1. Sc2Ru3Zn (R-3m): r2SCAN scandium site moment -0.20 μ_B, ruthenium site moment 0.74 μ_B
2. MnIrBr6 (P-31m): r2SCAN+U+rVV10 manganese site moment 4.36 μ_B, iridium site moment -0.30 μ_B, bromine site moment -0.03 μ_B
3. Ba2PaBr8 (C2/m): r2SCAN+rVV10 protactinium site moment 0.97 μ_B
4. Tl3CeSb2S6 (C2/m): r2SCAN+rVV10 cerium site moment 0.99 μ_B
5. MgCrP4O12 (C2/c): r2SCAN+U chromium site moment 3.15 μ_B
6. CoNiPt4 (P4/mmm): r2SCAN cobalt site moment 2.27 μ_B, nickel site moment 1.09 μ_B
7. AgCuMnF6 (P42nm): r2SCAN+U silver site moment -0.15 μ_B, copper site moment -0.75 μ_B, manganese site moment 3.45 μ_B
8. K3InU3S8 (R-3m): r2SCAN+rVV10 uranium site moment 2.30 μ_B
9. W2Co3Pt4 (C2/m): r2SCAN tungsten site moment -0.20 μ_B
10. SrVCoAs2 (I-4m2): r2SCAN vanadium site moment 1.56 μ_B, cobalt site moment -1.71 μ_B, arsenic site moment -0.07 μ_B
11. CaMnCuAs2 (I-4m2): r2SCAN calcium site moment 0.05 μ_B, manganese site moment 3.77 μ_B, arsenic site moment -0.07 μ_B
12. Y3VO5(OH)3 (P21/m): r2SCAN+U vanadium site moment 0.72 μ_B
13. Np2N3 (Ia-3): r2SCAN nitrogen site moment -0.20 μ_B
14. Tl2Ce2PaS6 (C2/m): r2SCAN+rVV10 cerium site moment 1.00 μ_B, protactinium site moment 0.87 μ_B
15. Co4AmO8 (C2/m): r2SCAN+U americium site moment 4.89 μ_B
16. VFe2Pt (P4/mmm): r2SCAN vanadium site moment -2.03 μ_B, iron site moment 2.69 μ_B, platinum site moment 0.08 μ_B
17. NaCr2Cl6 (C2/m): r2SCAN+U chromium site moment 3.15 μ_B
18. Ag(AsF6)2 (P-1): r2SCAN+rVV10 silver site moment 0.61 μ_B
19. Cs3Rb3VBr8 (R-3m): r2SCAN+U+rVV10 vanadium site moment 2.65 μ_B
20. Ba6RhZn2 (P21/c): r2SCAN zinc site moment -0.08 μ_B
21. Rb2Y2PaSe6 (C2/m): r2SCAN+rVV10 protactinium site moment 0.97 μ_B
22. La3TiO6 (Cmc21): r2SCAN+U titanium site moment 0.62 μ_B
23. NiRhPt (I4mm): r2SCAN nickel site moment 1.06 μ_B, rhodium site moment 0.97 μ_B, platinum site moment 0.34 μ_B
24. Fr4CuSb2Cl12 (C2/m): r2SCAN+rVV10 copper site moment 0.15 μ_B
25. C12H8CoCuN8O4 (C2/c): r2SCAN+rVV10 copper site moment 0.61 μ_B, cobalt site moment 2.53 μ_B
26. Na2AgCeBr6 (C2): r2SCAN+U cerium site moment 1.01 μ_B
27. Zr5Mn (P4/mmm): r2SCAN manganese site moment 3.76 μ_B
28. FrCuUSe3 (Cmcm): r2SCAN+rVV10 copper site moment -0.05 μ_B, uranium site moment 2.01 μ_B
29. KPu2Br6 (P-31m): r2SCAN+rVV10 plutonium site moment 5.18 μ_B
30. TiFe2Co3 (Cmmm): r2SCAN titanium site moment -0.32 μ_B
31. MgMnCl6 (C2): r2SCAN+U+rVV10 manganese site moment 3.17 μ_B
32. CaLaOsO6 (P312): r2SCAN osmium site moment 0.45 μ_B